First-principles data

1. Ag2Ga6Al (#187): r2SCAN 3p orbital population per Al atom (occupied states) 1.9, occupied Al 3p band centre relative to EF -4.60 eV
2. Na3PaPu3Se8 (#166): r2SCAN+rVV10 6d orbital population per Pa atom (occupied states) 2.5, 5f orbital population per Pa atom (occupied states) 1.8, centre of gravity of the occupied Pa 5f states with respect to the top of the valence band -1.18 eV, 6d orbital population per Pu atom (occupied states) 2.0, 5f orbital population per Pu atom (occupied states) 5.3, centre of gravity of the occupied Pu 5f states with respect to the top of the valence band -1.21 eV
3. CaZrGeO5 (#15): r2SCAN 4d orbital population per Zr atom (occupied states) 1.7, centre of gravity of the occupied Zr 4d states with respect to the top of the valence band -2.77 eV, 4s orbital population per Ge atom (occupied states) 0.5, centre of gravity of the occupied Ge 4s states with respect to the top of the valence band -6.62 eV, 4p orbital population per Ge atom (occupied states) 1.0, centre of gravity of the occupied Ge 4p states with respect to the top of the valence band -3.82 eV
4. K3Ta2AsS11 (Cc): r2SCAN 3p orbital population per S atom (occupied states) 4.5, centre of gravity of the occupied S 3p states with respect to the top of the valence band -2.54 eV
5. Pb5Zr3Ti2O15 (R3m): r2SCAN 6s orbital population per Pb atom (occupied states) 1.8, centre of gravity of the occupied Pb 6s states with respect to the top of the valence band -5.48 eV, 6p orbital population per Pb atom (occupied states) 0.9, centre of gravity of the occupied Pb 6p states with respect to the top of the valence band -2.96 eV, 4d orbital population per Zr atom (occupied states) 1.8, centre of gravity of the occupied Zr 4d states with respect to the top of the valence band -3.35 eV
6. VRh2 (Pnma): r2SCAN 3d orbital population per V atom (occupied states) 3.7, occupied V 3d band centre relative to EF -2.85 eV, 4d orbital population per Rh atom (occupied states) 8.2, occupied Rh 4d band centre relative to EF -3.33 eV
7. AgInTiTe3 (P21/m): r2SCAN+rVV10 4d orbital population per Ag atom (occupied states) 9.8, occupied Ag 4d band centre relative to EF -5.23 eV, 5s orbital population per In atom (occupied states) 1.8, occupied In 5s band centre relative to EF -4.05 eV, 5p orbital population per In atom (occupied states) 1.2, 3d orbital population per Ti atom (occupied states) 2.8
8. Sc3GeTe2 (#70): r2SCAN 3d orbital population per Sc atom (occupied states) 1.8, occupied Sc 3d band centre relative to EF -2.68 eV, 4s orbital population per Ge atom (occupied states) 1.5, occupied Ge 4s band centre relative to EF -8.76 eV, 4p orbital population per Ge atom (occupied states) 3.5, occupied Ge 4p band centre relative to EF -2.26 eV